Calculated properties

| Crystal | Space group | Case | Functional | Remark | Result |
|---|---|---|---|---|---|
| Si dangling bond (backed by one Ge, one O and one Si) near the interface of HfO2/SiO2 on Si0.5Ge0.5(001) strained to Si | - | 0.7 Å into the Si0.5Ge0.5 from interface 1, the upper (001) face of Si0.5Ge0.5 against SiO2, total charge +1, reaction: Si-H + H in a bond of the channel → bare Si + H2 | HISS | one path at one site in one model; the same calculation in HSE06 missed its lab check | energy of the initial configuration referenced to the lone neutral dangling bond, a free H2 molecule and a hole at the Si0.5Ge0.5 VBM -0.16 eV; transition state (TS) energy with the zero set at the non-interacting neutral dangling bond, gas-phase H2 and Si0.5Ge0.5 valence-band-edge hole 0.80 eV; energy of the reaction end point, taking the isolated charge-neutral dangling bond plus H2(g) plus a hole at the Si0.5Ge0.5 VBM as zero 0.02 eV |
| wurtzite Al0.67Sc0.33N co-doped with Ca (4.17% of cation sites) and Hf (4.17% of cation sites) | - | zero external stress, random alloy modelled by one Al28Sc16Hf2Ca2N48 SQS | PBEsol | - | ε_⊥(0) relative to c at fixed strain 10.37; ε_zz (static, z ∥ c) at constant strain 14.68 |
| amorphous InGaO_x (In/Ga = 1/2) | - | O atom (bonded to 2 In and 1 Ga; 2.66 Å from the defect) at interstitial H (charge -1; as a hydroxyl; nearest metals Ga at 2.4 Å, Ga at 2.4 Å, Ga at 2.5 Å, In at 2.6 Å and Ga at 3.1 Å) | LAK on r2SCAN geometries | such values missed their lab check; a learned potential made the glass; metals trap two of the electrons, and in HSE06 such forms are almost never as stable as charge +1; includes a lasting rearrangement of the glass | ¹⁷O QCC (C_Q) 4.41 MHz |
| α-cristobalite SiO2 cut along the (101) plane and hydroxylated to 4.9 Q³ Si–OH groups per nm² | - | etch step (*CH2)SiF3 + HF(g) + H2O(g) → *CH3 + H2O(g) + SiF4(g) (HF breaking the last Si-C back bond, with H2O as the proton's relay), periodic slab with a lateral area of 1.63 nm² | transition-state theory on HSE06-D3(BJ)//r2SCAN+rVV10 with a CCSD(T) cluster correction | r2SCAN+rVV10 missed its lab check on barriers | decadic logarithm of the barrier-crossing rate constant in s⁻¹ from the adsorbed state at 25 °C -20.7; decadic logarithm of the barrier-crossing rate constant in s⁻¹ from the adsorbed state at 250 °C -6.4; decadic logarithm of the barrier-crossing rate constant in s⁻¹ from the adsorbed state at 600 °C 1.2 |
| amorphous multicomponent oxide with In, Ga and Zn cations in a mole ratio of 10:1:1 | - | O atom (of a hydroxyl; neighbours In at 2.25 Å (which has 6 O), In at 2.27 Å (6 O), In at 2.28 Å (6 O); H at 0.983 Å; 0.98 Å from the defect) at interstitial H (charge +1; as a hydroxyl; nearest metals In at 2.8 Å, In at 2.9 Å, In at 2.9 Å, In at 3.0 Å and In at 3.0 Å) | LAK on r2SCAN geometries | such values missed their lab check; a learned potential made the glass; includes a lasting rearrangement of the glass | ¹⁷O QCC (C_Q) -5.47 MHz; electric field gradient asymmetry parameter 0.16 |
| A-type La2O3 | - | complex formed by Si at the La position and Al at the La position, charge -1, atom: Si with 3 O at 1.72 to 1.79 Å, part of the defect | PBEsol ΔSCF on r2SCAN geometries | such values missed their lab check; the frozen core may make Si's shifts 10 to 20% too large | Si 2p XPS chemical shift vs. Si on the La site (q = +1) -1.37 eV |
| exchange reaction GeH4(g) + TiCl4(g) → GeH3Cl(g) + TiHCl3(g) | - | - | r2SCAN-D4//ωB97X-D3(BJ) | not checked against measurements | enthalpy of reaction at 298 K 121.5 kJ mol⁻¹ |
| fluorinated α-Al2O3(0001) with 10.2 F/nm² | - | ligand transfer F* + Sn(acac)2 → acac* + SnF(acac), which hands acac to a top Al atom (originally bonded to 2 O and 2 F), lateral cell area of 1.37 nm² | r2SCAN+rVV10 | not checked against measurements; the starting site has a lower form | initial-state adsorption energy E_ads (negative values indicate binding) -0.54 eV; reaction energy at infinite separation of both reactants and products -1.40 eV; reaction energy from the separated reactants to the adsorbed products, before desorption -2.46 eV; desorption energy (E_des) of the gas-phase product 1.06 eV |
| complex of added chlorine and a trivalent carbon center (back-bonded to three Si) near the interface in Al2O3-covered 4H-SiC(0001) | - | 1.1 Å into the 4H-SiC from its (000-1) carbon-face interface with Al2O3 (interface 2) | HISS | one site in one model; a lower structure may be missing; the passivant doesn't stay bonded at the defect; the defect moves or rebonds away from this site; its depth differs with its charge; the same calculation in HSE06 missed its lab check | thermodynamic transition level ε(-1/-2) relative to the 4H-SiC valence band maximum 2.03 eV |
| bilayer of GaSe-type GaInS2 (S-In-Ga-S from the bottom) on GaSe in AbbA CbbC stacking | - | stacking written from the bottom layer up, anion sites capitalized, lattice mismatch fully accommodated by strain | rev-vdW-DF2 | not checked against measurements | out-of-plane potential difference (top minus bottom, in vacuum) 232.4 mV; interlayer shear mode (SM) frequency for rigid layers 14.5 1/cm; LB mode frequency (rigid-layer approximation) 25.5 1/cm |
| TiO2 in the rutile structure with Y on 1 of the Ti sites and Cl on 1 of the O sites in 16 formula units | - | most stable configuration found, cell and ions fully relaxed, Cm symmetry, ideal rutile axes (a ≤ b) | r2SCAN+rVV10 | not checked against measurements; the rutile cell can't hold a distortion that may lower it | unit-cell edge length a 4.675 Å; lattice parameter b 4.675 Å; c 3.003 Å; unit-cell volume per formula unit (V/Z) 32.77 Å³; max. cell-angle deviation from 90° 2.9 degrees |
| RhSi | Pnma, no. 62 | Os diffusing interstitially, b is the shortest and c the longest lattice vector | PBEsol on r2SCAN geometries | not checked against measurements | migration barrier E_m (∥ [010]) 1.60 eV; migration energy in the (001) plane 2.72 eV; barrier to long-range 3D migration 2.70 eV; formation energy of the highest transition state for Os migration, referenced to bulk Os 5.32 eV; energy of the true interstitial relative to the lowest-energy configuration, in which it occupies a host site 0.64 eV; interstitial migration energy E_m along a path that never takes a substitutional site 1.84 eV |
| aqueous cleavage of the Si-O bond of Si-OH at a bridgehead of the cage Si(OSiH2O)3SiH (a cluster model of SiO2) by water | - | +3 explicit H2O, pure H2O, associative | ωB97M-V/C-PCM//B3LYP-D4 | this method missed its lab check | ΔG(separated reactants → reactant complex) at 25 °C 19.4 kJ mol⁻¹; free energy of intermediate 1 (adduct) at 25 °C with respect to the separated reactants 55.7 kJ mol⁻¹; G(INT2, adduct) − G(separated reactants) at 25 °C 97.0 kJ mol⁻¹; relative Gibbs energy of intermediate 3 (adduct, 25 °C, separated reactants = 0) 53.1 kJ mol⁻¹; TS4 Gibbs energy ΔG referenced to the separate reactants at 25 °C (Si–O bond rupture) 54.6 kJ mol⁻¹; Gibbs free energy of the product complex relative to the separated reactants at 25 °C 19.6 kJ mol⁻¹ |
| InGaZnO4 | P2/m | W on Ga's site, Ga and Zn ordered in rows, charge +2, spin 1/2, about Cs symmetry, nucleus: Zn with 4 O at 1.92 to 2.06 Å, 3.3 Å from the atom with the most spin, mean of 2 alike | PBEsol on HSE06 geometries | sensitive to the k-mesh | eQV_zz/h (⁶⁷Zn) 14.5 MHz; local spin population from Voronoi analysis 0.001 electrons |
| Zr(NMe2)4 adsorbed on Ge(100)-(2×1), with one OH and one H on each dimer, and every OH on the same side of the row | - | not dissociated, surface concentration 0.78E14 cm-2 | HSE06-D3//r2SCAN+rVV10 | not checked against measurements; at best metastable, as a reacted form is lower in r2SCAN+rVV10 | adsorbate binding energy E_b (more negative = stronger binding) -1.35 eV |
| pristine AlN(10-10) | - | ordered monolayer of the thiol C6HF5S (R-SH → RS* + H*, R = pentafluorophenyl, H* on a surface anion), areal density 4.32 nm⁻², 2-molecule supercell | rev-vdW-DF2 | this kind of calculation missed its lab check | adlayer thickness from the outermost atom of the uncoated surface to that of the adsorbates, disregarding hydrogen 7.4 Å |
| thermal ALD of MoSi2 on Mo/Si-terminated tetragonal MoSi2(110) from MoCl4, then SiH2I2 | - | doses: 10 Pa for 2 s then 100 Pa for 10 s, with 5 s purges | a mean-field microkinetic model on rev-vdW-DF2 (worse than guessing on published processes) | this model missed its lab check; some by-products' volatility is assumed; by-products leave only because the model's crowding weakens their binding; self-limited growth | net Mo growth per cycle at 200 °C 0.76 atoms/nm²; net Si growth per cycle at 200 °C 1.5 atoms/nm² |
| gas-phase protonolysis TS for GeCl4 + CH3CH(CH3)OH → GeCl3OCH(CH3)2 + HCl | - | on the singlet potential energy surface | ωB97X-D3(BJ) | - | absolute value of the imaginary frequency 312 1/cm; net Hirshfeld charge on the first reactant moiety -0.20 e |
| amorphous GaZnO_x (Ga/Zn = 1/5) | - | metal with a share of the trapped electrons at an O vacancy holding one H (charge -1; with two electrons trapped on metals) | r²SCAN | such values missed their lab check; a learned potential made the glass; some sites may ionize in a larger cell; some sites aren't minima in HSE06; most sites are probably less stable than at charge +1 | mean magnitude of the nuclear quadrupole coupling constant C_Q of ⁶⁷Zn over the 19 sites bonded to 3 O 18.2 MHz |
| V2AlC | P6_3/mmc, no. 194 | Pd interstitial | r²SCAN | not checked against measurements | solution energy of Pd relative to bulk Pd 2.06 eV |
| 3C-SiC | F-43m, no. 216 | Fe at the Si position, total magnetic moment 3 μB for q = +1 and 4 μB for q = 0 | DD-r2SCAN + one-dimensional multiphonon theory with HSE06 coupling | from an extrapolated curve; other routes probably dominate; such values missed their lab check badly, and real capture can be far faster | direct nonradiative multiphonon electron capture cross section at room temperature, initial charge state +1 4.5e-24 cm² |
| the reaction Si2H6* + Cl* → SiH3SiH2* + HCl* on Ru/Si-terminated CsCl-type RuSi(110) precovered with 7.2 Cl per nm² | - | 0.97 nm² cell | r2SCAN+rVV10//rev-vdW-DF2 | the same calculation in rev-vdW-DF2 missed its lab check on clean surfaces' barriers; an adsorbed state may be short-lived; the surface itself rearranges; an adsorbate has partly split; the barrier may be far too high, as the path may not begin at the reactant's lowest pose; the layer rearranges into a higher form than its reference, and a lower one may exist | reverse reaction barrier with respect to separately adsorbed products 1.09 eV |
| adsorbate-free Ti(0001) surface | - | ordered monolayer of the thiol C6H6S (R-SH → RS* + ½ H2, R = phenyl), areal density 4.49 nm⁻², 2-molecule supercell | rev-vdW-DF2 | not checked against measurements; r2SCAN+rVV10's magnetism here may be an artefact | surface work function prior to functionalisation 4.59 eV |
| an O vacancy with added 2 F near the interface of amorphous HfO2 on amorphous In3GaZn2O8 | - | 0.5 Å into the amorphous In3GaZn2O8 from interface 2 | r²SCAN | one site in one model; the defect moves or rebonds away from this site; a lower structure may be missing; not checked against measurements | E_b (positive = bound) vs. 2 isolated interstitial F atoms 5.4 Å into a-In3GaZn2O8, E_F at the VBM of a-In3GaZn2O8 2.46 eV |
| As on Ga's site with added H near the interface of Al2O3 on cation-terminated In0.5Ga0.5As(001) | - | 0.6 Å inside In0.5Ga0.5As from interface 1, the cation-terminated top In0.5Ga0.5As (001) surface capped by Al2O3 | HISS | one site in one model; not checked against measurements | energy required to remove the H atom to a free neutral atom at fixed defect charge -1 2.60 eV |
| bare β-Ga2O3 (010) surface | - | surface Ga atom (bonded to 3 O, and to N of the adsorbate; level with the adsorbate-free surface's top heavy atom; Ga-O 1.78 to 1.88 Å, Ga-adsorbate N 2.05 Å) beside reacted SiMe2(NMe2)2 (split into C4H12NSi (on Ga and O) and C2H6N (on Ga)), adsorbate coverage of 0.73 per nm² | HSE06 ΔSCF on r2SCAN+rVV10 geometries | its lab check passed, but had no case like this; the surface is metastable, as it has a lower form; other products may be lower | ΔE_B(Ga 2p3/2) relative to the substrate line -0.21 eV |
| (0001)-oriented β-Si3N4 covered by NH2 and NH species at respective areal densities of 6.0 and 6.0 per nm² | - | etch step (*N)2(*NH)Si(CH3) + HF(g) + H2O(g) → (*N)2SiF(CH3)···*NH2 + H2O(g) (HF adding across the Si-N back bond (to *NH), with H2O as the proton's relay), periodic slab with a lateral area of 1.50 nm² | r2SCAN+rVV10 | not checked against measurements; a proton is already shared or passed in the adsorbed state | total binding energy of the two coadsorbed reactants relative to the free molecules and surface (negative if bound) -1.45 eV |
| Mo(NH2)(HI)I2* → Mo(NH2)I2* + HI* on the Mo/N-terminated β-Mo2N(001) surface | - | - | rev-vdW-DF2 | this method missed its lab check; close to its periodic image, so may depend on the cell's size | activation energy from the adsorbed reactant 0.31 eV |
| tetragonal (P42/nmc) HfO2 with In on 6.25% of the cation sites and compensating vacancies on 1.56% of the O sites | - | clamped to the polar phase's (111) plane at -2% biaxial strain, in its own lowest orientation, one quasi-random Hf30In2O63 cell | PBEsol | the same calculation in r2SCAN+rVV10 missed its lab check; the tetragonal cell is distorted, and is tetragonal only on average | energy relative to the polar orthorhombic Pca2_1 film 8.3 meV per formula unit |
| Ni3Si | Pm-3m, no. 221 | Au solute, rich limits from the elemental reference phases or the onset of spontaneous vacancy formation, neglecting secondary compound phases | PBEsol on r2SCAN geometries | the same calculation in r2SCAN missed its lab check; this route is in doubt | Q (V_Ni mechanism, equilibrium, Ni-rich, from the most stable site) 2.84 eV; Q (V_Ni mechanism, equilibrium, Si-rich, from the most stable site) 1.93 eV |
| amorphous As2Se3 | - | one triplet O2 molecule, at one cell's lowest site, centred 2.8 Å from the nearest atom of the undisturbed glass, closest contact O to As 3.00 Å | r2SCAN+rVV10 | not checked against measurements; a learned potential made the glass; the search can miss sites where the gas takes an electron or reacts | insertion energy (from the gas phase, negative when bound) -0.16 eV; solution-energy zero-point correction ΔE_ZPE 0.02 eV |
| Nb | Im-3m, no. 229 | C on an interstitial site at the 1/2⟨111⟩ dislocation of screw character, 1/2⟨111⟩ dislocation, line along ⟨111⟩, one defect every 8.5 Å along the dislocation | PBEsol | - | d_NN(C) at the dislocation core 2.09 Å; net charge of C at the dislocation core from Löwdin population analysis -0.66 e; distance of the lowest-energy site from the dislocation core centre 3.7 Å; excess Voronoi volume of its most stable site in the clean dislocation core 1.1 % |